Simulation summary

According to HSE, the (221) cubic SrCa$_3$F$_8$ surface in Pm$\bar{3}$m (terminated by half a plane of F, with 2 Ca beneath, from the bulk band edges) has an ionization potential (IP) of 9.15 eV.
At the r2SCAN+U level, the (21-30) surface of MnInO3 in P63cm (ending in Mn0.5O (out of MnInO3) over half a plane of O, Mn0.5InO (out of MnInO), half a plane of O and MnInO3, from the bulk band edges) shows an ionization potential (IP) of 5.60 eV.